DFT results

According to r²SCAN, orthorhombic WNiSi (Pnma) has a magnetic moment of 0.00 μB/atom.
According to optB86b-vdW, La4Sn2Br3 (P-3m1) has a magnetic moment of 0.00 μB/atom.
According to r²SCAN, tetragonal LiEr3Ir2 (P4/mmm) (remark: 4f moments left out) has a magnetic moment of 0.00 μB/atom.
According to r²SCAN, cubic Ti6IrZn (Pm-3) (remark: the magnetic order is undecided) has a magnetic moment of 0.46 μB/atom.
According to r2SCAN+rVV10, CsAsTe2 (P21/c) has a magnetic moment of 0.00 μB/atom.
According to r2SCAN+D4, rhombohedral BiScTe3 (R3m) has a magnetic moment of 0.00 μB/atom.
At the r²SCAN level, MgWO4 (C2/m) shows a magnetic moment of 0.00 μB/atom.
At the r2SCAN+rVV10 level, orthorhombic LaNiGe2 (Cmcm) shows a magnetic moment of 0.00 μB/atom.
According to r²SCAN, orthorhombic FeCo2Sn3 (Pmma) has a magnetic moment of 0.00 μB/atom.
At the r²SCAN level, tetragonal NbGa2 (I41/amd) shows a magnetic moment of 0.00 μB/atom.
According to r²SCAN, L12 LuAl3 has a magnetic moment of 0.00 μB/atom.
At the r²SCAN level, orthorhombic Co4GeB (Pnma) (remark: the magnetic order is undecided) shows a magnetic moment of 0.00 μB/atom.
According to r2SCAN0, triclinic Ca16Zr15VO48 (P-1) (remark: the magnetic order is undecided) has a magnetic moment of 0.01 μB/atom.
According to r²SCAN, rhombohedral Hf5CN4 (R-3m) has a magnetic moment of 0.00 μB/atom.
At the r²SCAN level, trigonal Zn5Al7 (P-3m1) shows a magnetic moment of 0.00 μB/atom.
At the r²SCAN level, orthorhombic Pb3TiO6 (Cmc21) shows a magnetic moment of 0.00 μB/atom.
At the r²SCAN level, hexagonal Ca5Al5Bi (P-6m2) shows a magnetic moment of 0.00 μB/atom.
According to r²SCAN, Cu23Sn6 (Fm-3m) has a magnetic moment of 0.00 μB/atom.
At the r²SCAN level, tetragonal SrNb4O6 (P4/mmm) shows a magnetic moment of 0.00 μB/atom.
At the r2SCAN+rVV10 level, monoclinic Mg3Te2Se (Cc) shows a magnetic moment of 0.00 μB/atom.
According to r²SCAN, ZnCo3Fe8O16 (P-4m2) (remark: the magnetic order is undecided) has a magnetic moment of 1.09 μB/atom.
According to GGA-PBEsol, ε-Cu3Sb (Pmmn) has a magnetic moment of 0.00 μB/atom.
According to r2SCAN+rVV10, monoclinic Be2Ge2As3P (C2) has a magnetic moment of 0.00 μB/atom.
At the r²SCAN level, monoclinic Pd8Au2Hg (C2/m) (remark: the magnetic order is undecided) shows a magnetic moment of 0.07 μB/atom.